Calculated properties

K₂GaBO₄ in F-43m, external pressure of 5 GPa by r2SCAN => min. optical phonon freq. at Γ (imag. as negative) -234.2 cm-1